Crystal; System; Theory; Remark; C_Q(¹¹⁵In) [MHz]; Quadrupolar asymmetry
amorphous In-Zn mixed oxide with a molar In-to-Zn ratio of 1:1; "In atom (with a share of the trapped electrons; neighbours O at 2.06, 2.20, 2.43 and 2.46 Å; nearest metal Zn at 2.79 Å; 1.67 Å from the defect) at an O vacancy (charge 0; the missing O was bonded to 1 In and 3 Zn; nearest metals In at 1.7 Å, Zn at 1.7 Å, Zn at 1.7 Å, Zn at 2.6 Å and Zn at 3.3 Å)"; HSE06 on r2SCAN geometries; "such values missed their lab check, which had only other elements; a learned potential made the glass; the sign means little, as η is near 1"; -318; 0.97